We ran HISS on the oxygen interstitial (O_i) in the vicinity of the SiO<sub>2</sub>–4H-SiC(11-20) interface (0.4 Å into the amorphous SiO2 from interface 2, bonded to 1 C + 2 Si at charge 0, bonded to 2 Si at charge -2, Fermi level at the VBM of 4H-SiC, against O2 molecules) (remark: one site in one model; not checked against measurements) and found that its formation energy (q = 0) is 0.63 eV.

We ran harmonic transition-state theory on r2SCAN+rVV10//rev-vdW-DF2 on N<sub>2</sub>H<sub>4</sub>(ad) → 2 NH<sub>2</sub>(ad) on Mo(110) (PF<sub>3</sub> precoverage: 3.6 nm⁻²) (in-plane cell area 1.12 nm²) (remark: the same calculation in rev-vdW-DF2 missed its lab check on clean surfaces' barriers) and found that its log10(k<sub>1</sub>/s⁻¹), forward step, T = 200 °C is 7.9, its log10(k<sub>1</sub>/s⁻¹), forward step, T = 300 °C is 8.9, its log10(k<sub>1</sub>/s⁻¹), forward step, T = 400 °C is 9.6 and its log10 of the backward rate constant in site⁻¹ s⁻¹ at 300 °C and unit coverages is -11.9.

We ran r²SCAN on a normal As-As bond close to the interface between Al<sub>2</sub>O<sub>3</sub> and the As-terminated GaAs(001) surface (1.5 Å into the GaAs from interface 2, the lower As-terminated (001) face of GaAs against Al2O3, total charge 0, reaction: As-As + H2O → As-OH + H-As) (remark: one path at one site in one model; may include a change elsewhere in the stack; more than one step, with one saddle converged; not checked against measurements) and found that its E<sub>a</sub> (forward) is 2.60 eV and its back-reaction barrier, E<sub>b</sub>,rev is 1.45 eV.

When a short-circuited capacitor of tetragonal P4mm PbZr<sub>0.5</sub>Ti<sub>0.5</sub>O<sub>3</sub>(001) with TiC(001) electrodes (16 cation planes thick, ending in (Zr,Ti)O2 below and PbO above, ordered alloy, rock-salt TiC strained to fit the film, abrupt single-domain model, polarized toward the top interface) is calculated with r2SCAN+rVV10 (remark: not checked against measurements; the electrode is strained by up to 7.7%; carriers spilled into the film in r2SCAN+rVV10, so barriers and fields reflect a pinned band edge, not the interface), the polarisation along the film normal at mid-thickness as a proportion of its bulk value is 90 %.

We ran PBEsol on rescaled r2SCAN geometries on B hopping between interstitial positions in Al<sub>2</sub>Pt (Fm-3m, #225) (in its equilibrium configuration B kicks out a host Pt atom and occupies its site) (remark: not checked against measurements; the lowest interstitial has a host atom off its site, which may take a high barrier to reach; in the undisturbed crystal it would dissolve less, bind to vacancies much more strongly and perhaps move faster; reaching this path from the most stable site may cost more) and found that its migration barrier for 3D diffusion without ZPE correction is 1.53 eV and its activation energy for three-dimensional migration including r2SCAN zero-point energy is 1.56 eV.

When the etch step *PH2 + *PH → *P + PH3(g) (PH3 forming from PH2 and a neighbouring PH; once the site has reacted with 3 HCl) on bare InP(110) (1.47 nm² cell) is calculated with ωB97M-V//r2SCAN+rVV10 (remark: not checked against measurements; a higher saddle may lie on the way; the initial surface may have a lower form; the reference surface relaxed to a lower form; the saddle covers only a later part of the step; the saddle covers only part of the step), the reverse activation barrier relative to the adsorbed products is 0.52 eV.

We ran GGA-PBEsol on the band of the umbrella of CH3 bonded to Al (one mode per cell) at the reacting site before the step O-AlMe(OiPr)* + H2O → O-Al(OH)(OiPr)* + CH4 (earlier: AlMe2(OiPr) monomer binds at O-H and loses Me as CH4) on amorphous InGaZnO<sub>4</sub> with a surface OH density of 6.9 nm⁻² (in-plane cell area of 1.2 nm²) (remark: not checked against measurements; one small patch, and a learned potential made the glass; rough, from few k-points) and found that its IR band intensity per simulation cell (sum over both field directions parallel to the surface) is 3.0 km/mol.

We ran r2SCAN+rVV10 on the etch step Cl2(g) → Cl (on 1 O and 1 Zn) + Cl (on 2 Zn), with the surface's Zn-O formed, and Zn-O parted (Cl2 breaking its Cl-Cl bond) on clean wurtzite ZnO(10-10) surface (simulation cell of 1.34 nm²) and found that its ΔE<sub>ZPE</sub>, adsorbed reactant to TS is -0.05 eV, its ΔZPE (separated reactants → TS) is -0.03 eV, its vibrational zero-point correction to ΔE<sub>ads</sub> of the unreacted molecule is 0.02 eV and its ZPE correction to the reaction energy (separated reactants → product) is 0.00 eV.

We ran HISS on a NH-decorated O vacancy near the interface of amorphous Al<sub>2</sub>O<sub>3</sub> on a MoS<sub>2</sub> monolayer (1.5 Å from interface 1 on the amorphous Al<sub>2</sub>O<sub>3</sub> side) (remark: one site in one model; the same calculation in HSE06 missed its lab check) and found that its trap level E<sub>t</sub>(+1/0) measured from E<sub>V</sub> of the MoS<sub>2</sub> monolayer is 0.37 eV.

When N on P's site next to O on P's site in zinc-blende GaP (F-43m) (charge +1, atom: Ga with 1 N at 1.96 Å and 2 P at 2.34 Å, 2.0 Å from the defect) is calculated with HSE06 ΔSCF on r2SCAN geometries (remark: such values missed their lab check, which had only other elements; one k-point can split like atoms by about 0.3 eV), the Ga 2p core-level shift relative to the perfect crystal is 1.29 eV.

We ran r2SCAN+rVV10 on the band of the rock of CH3 bonded to C (mixed with the C-C stretch of CH3 bonded to C; the 3rd highest in wavenumber of 5 such; 4 modes per cell) at the reacting site after the step O-SiMe3* + [AlMe2(OiPr)]2 → O-Al2Me3(OiPr)2* + SiMe4 (earlier: SiMe3(NMe2) binds at O-H and loses NMe2 as HNMe2) on low-cristobalite SiO<sub>2</sub>(101) (single-silanol coverage: 4.9 nm⁻²) (in-plane cell area of 1.6 nm²) (remark: not checked against measurements; the product may have lower forms) and found that its infrared intensity I<sub>⊥</sub> (per cell, field perpendicular to the surface plane) is 6.9 km/mol.

We ran HSE on free-standing 1T-ZrS<sub>2</sub> ML with CH in place of one S atom and found that its highest thermodynamically stable charge state is 1 e and its most negative stable charge state is -1 e.

We ran r2SCAN+rVV10 on polar orthorhombic HfO<sub>2</sub> (space group 29) with a cation-site Sn fraction of 6.25% (Hf<sub>30</sub>Sn<sub>2</sub>O<sub>64</sub> SQS (one configuration), (111) film strained biaxially by +2%, collective polarization reversal, o-t-o path) (remark: this method missed its lab check; the tetragonal structure is distorted; real films switch at far lower fields) and found that its E<sub>c</sub>,int from the path's maximum slope, forward direction is 12.9 MV/cm and its intrinsic coercive field for backward switching, from the steepest slope of the energy path is 19.4 MV/cm.

We ran RPBE//rev-vdW-DF2 on the surface reaction N<sub>2</sub>O(ads) → NO(ads) + N(ads) on Cp-covered Rh(111) (1.9 Cp nm⁻²) (in-plane cell area 1.57 nm²) (remark: the reactant is unbound in this method, so this means little) and found that its reaction barrier measured from the adsorbed reactant is 0.29 eV.

When the etch step (*Si)GeF3 + HF(g) → *SiH + GeF4(g) (HF breaking the last Ge-Si back bond; once the site has reacted with 2 F2) on Si0.5Ge0.5(100)-(2×1), with one F on each dimer atom (at the Ge that starts bonded to F at 1.70, F at 1.76, F at 1.76, F at 2.27 and Si at 2.37 Å, whose 2.37 Å bond breaks, 1.22 nm² cell) is calculated with RPBE//r2SCAN+rVV10 (remark: r2SCAN+rVV10 missed its lab check on barriers; one random arrangement of the alloy), the E<sub>a</sub> (from the adsorbed state) is 1.97 eV, the E<sub>TS</sub> (relative to separated reactants) is 2.06 eV and the overall E<sub>a</sub> (max. rise from any state to a later one, incl. desorption) is 2.06 eV.

We ran BEEF-vdW on rescaled rev-vdW-DF2 geometries on substitutional Zr on one Si site 3.2 Å below the Si-terminated Mo<sub>3</sub>Si(110) surface (remark: the same calculation in rev-vdW-DF2 missed its lab check on pure metals) and found that its E<sub>sub</sub> (Zr replacing Si, solid Zr and Si as references) is 2.23 eV.